Simulation summary

With LAK ΔSCF on r²SCAN geometries, we obtain for a Si atom (bonded to 2 O at 1.66 to 1.70 Å and 3 Mo at 2.63 to 2.80 Å; 3.3 Å from the defect's centre; 2.4 Å into the amorphous SiO2 from the electrode's outer plane) at Cl on O's site (2.0 Å into the amorphous SiO2 from the electrode's outer plane) in a stack of Mo(110)/a-SiO₂/Mo(110) stack with 1.8 extra O atoms per nm² (remark: atoms' shifts narrowly missed their lab check; one small model of the interface; the stack has a lower, rebuilt form; includes a wider rearrangement of the stack; atoms move off their sites; the shift's zero is unsure by a few tenths of an eV; the frozen core made Si's shifts 12% too large in test molecules) a Si 2p XPS chemical shift from the mean binding energy 3–5.5 Å from the metal electrode in defect-free amorphous SiO₂ of -3.23 eV.
With r²SCAN + Boltzmann transport with a constant relaxation time, we obtain for YRuB2 (space group Pnma) (r2SCAN structure, axes b < a < c) (remark: this method missed its lab check on Hall coefficients for a constant mean free path) an ordinary low-field Hall coefficient RH for B ∥ a at 295 K (negative for electrons) of 5.46 ×10⁻¹⁰ m³/C, a weak-field ordinary Hall coefficient at 295 K with the magnetic field along the b axis of 6.59 ×10⁻¹⁰ m³/C, a weak-field ordinary Hall constant at 295 K for a c-axis field (positive if hole-like) of 5.27 ×10⁻¹⁰ m³/C and an ordinary RH at 295 K (low-field limit, directional average, negative if electron-like) of 5.77 ×10⁻¹⁰ m³/C.
With r2SCAN, we obtain for the 13 O atoms (those within 4 Å of the defect) at an O vacancy (charge +2; the missing O was bonded to 3 Ga; nearest metals Ga at 2.3 Å, Ga at 2.4 Å, Ga at 2.7 Å, Ga at 3.0 Å and Ga at 3.3 Å) in Ga₂O₃ in the amorphous phase (remark: not checked against measurements; a learned potential made the glass; without the cell's charged background, about 0.2 eV higher per unit of positive charge) an average initial-state O 1s core-level binding energy shift relative to the same atoms in the defect-free structure of 0.25 eV.
Calculations on gaseous TiCpH (name: (cyclopentadienyl)hydridotitanium) with ωB97M-V//ωB97X-D3(BJ) yield a cation relaxation energy (E_relaxed − E_neutral geometry) of -0.13 eV.
With DD-RSH-CAM, we obtain for a substitutional Ga impurity at the C site in 4H-CSi (Wyckoff 2b site, 4-fold coordinated by Si, mean neighbour distance 1.88 Å) (remark: this method missed its lab check) a lowest stable charge state q of -1 e.
Calculations on an inhibitor layer of FC6H4NH2 (bound by FC6H4NH2 + OH* → C6H5NF* + H2O) on OH-terminated amorphous SiO₂ (4.1 OH nm⁻²) (lateral cell area: 1.45 nm²) with rev-vdW-DF2//r²SCAN+rVV10 (remark: r2SCAN+rVV10 missed its lab check on layers' densities and losses; one patch of a glass that a learned potential made; the full layer is unfavourable at 200 °C and 100 Pa; the slab has a lower form; this layer may not form) yield a saturation uptake per unit area, until sites run out or further molecules gain over 0.6 eV less than the first of 3.4 molecules per nm².
Calculations on an isolated system of one neutral technetium atom and one neutral thallium atom (lowest-energy state found, classical scattering from the repulsive branch, as a function of c.m. collision energy) with scalar-relativistic ωB97M-V (remark: not checked against measurements) yield a momentum transfer cross-section σmt at a collision energy of 100 eV of 5.61 Å², a momentum transfer cross-section σmt at a collision energy of 300 eV of 3.60 Å², a momentum transfer cross-section σmt at a collision energy of 1000 eV of 2.08 Å² and a momentum transfer cross-section σmt at a collision energy of 3000 eV of 1.17 Å².
With harmonic transition-state theory on optB88-vdW//rev-vdW-DF2, we obtain for Ta(NH₃)F₃* isomerization to Ta(NH₂)(HF)F₂* on ε-TaN(10-11) (N termination) (remark: the same calculation in rev-vdW-DF2 missed its lab check on barriers; the saddle has no imaginary mode on a rigid slab; a lower path, on which other bonds change too, may exist) a log10 of the forward rate coefficient in s⁻¹ at 200 °C of -7.3, a log10 of the forward rate coefficient in s⁻¹ at 300 °C of -3.7, a log10 of the forward rate coefficient in s⁻¹ at 400 °C of -1.2 and a log10 of the reverse rate constant in s⁻¹ at 300 °C of 6.1.
With PBEsol, we obtain for O on N's site in a stack of amorphous ZrO2 between TiN(001) electrodes (in the electrode's outer plane at interface 1, at a site bonded to 5 Ti, 8.6×10¹³ per cm²) (remark: one site in one model; the oxide holds a little charge at the Fermi level; only its sign was checked against measurements) a change in the barrier to electrons at the gate electrode (positive when the effective work function goes up) of -0.04 eV.
Calculations on a Cl atom (bonded to 3 Ru of the surface) of reacted SiHCl3 (split into Cl2Si (on Ru), H (on Ru) and Cl (on Ru)) on bare Ru(0001) surface (0.99 nm⁻² coverage) with RPBE ΔSCF on r²SCAN+rVV10 geometries (remark: not checked against measurements; other products may be lower) yield a Cl 2p3/2 CLS vs. Si-bonded Cl in gas-phase SiHCl₃ (WF of the adsorbate-free surface added) of -2.78 eV.
With RPBE + defect scattering theory, we obtain for interstitial N in orthorhombic Al₂Ti (space group Cmmm) (with lattice parameters ordered a < b) (remark: not checked against measurements) an average residual resistivity per at.% over crystal directions, dilute limit of 22.8 μΩ cm per at.%.
Calculations on an isolated system of one neutral mercury atom and one neutral thallium atom (lowest electronic state found, relative to the separated-atom limit) with scalar-relativistic ωB97M-V (remark: not checked against measurements) yield a two-body interaction energy at 1 Å separation of 408.1 eV and a two-body interaction energy at 1.1 Å separation of 264.0 eV.